First-principles data

1. Na2Li7As3 [I4/mmm, no. 139]: PBEsol volume 15.5 A^3/atom
2. Cr2IrB2 [P4/mbm, no. 127]: PBEsol volume 9.7 A^3/atom
3. Li2Ru4RhIr [P3m1]: r2SCAN volume 13.6 A^3/atom
4. Sc6OsBi2 [P-62m, no. 189]: r2SCAN volume 23.3 A^3/atom